First-principles data

Within DFT-PBEsol, the (1 1 0) surface of cubic IrV2Ti (space group No. 216) (thickness t = 4.3 Å) is found to have a N(E) within ~0.2 eV of E_F of 1.129 states/eV per atom.

The (1 1 1) surface of L12 Cu3Pt (thickness t = 6.4 Å) was studied in DFT-PBEsol, where its surface energy γ equals 1.74 J m-2.